Simulation summary

Sn4SSe2Te in Pm was studied in rev-vdW-DF2, where its ρ equals 5.878 g/cm³, its mean distance to the closest neighbouring atom equals 2.775 Å, its a-axis lattice constant equals 4.573 Å, its cell length b equals 4.215 Å, its cell parameter along the c axis equals 11.61 Å and its β (conventional cell) equals 90.13 degrees.
In the lab, unstrained O2Si (phase not stated) shows a band gap of 9.0 eV (indirect). Within mBJ, monoclinic O2Si in Cc, No. 9 (+3% uniaxial strain along [010]) is found to have a theoretical energy gap of 8.77 eV.